Calculated properties

crystal & case & theory & remark & T_min of the ALD window (scan range 50–400 °C) [°C] \\
\hline
thermal Ir ALD on Ir(100) with (EtCp)Ir(CHD) as the precursor and O3 as the co-reactant & doses: 10 Pa for 2 s then 100 Pa for 10 s, with 5 s purges, chd: 1,3-cyclohexadiene & a mean-field microkinetic model on r2SCAN+rVV10//rev-vdW-DF2 (worse than guessing on published processes) & this model missed its lab check; the model has no sink for the precursor's carbon, so any that stays limits growth & 175 \\
rhodium thermal ALD on Rh(100), metal precursor [RhCl(CO)2]2, second reactant O2, third reactant H2 & doses: 10 Pa for 2 s then 100 Pa for 10 s then 100 Pa for 10 s, with 5 s purges & a mean-field microkinetic model on RPBE//rev-vdW-DF2 (worse than guessing on published processes) & this model missed its lab check; the model has no sink for the precursor's carbon, so any that stays limits growth; saturation is unsure, as dense layers rebuild the surface & 50 \\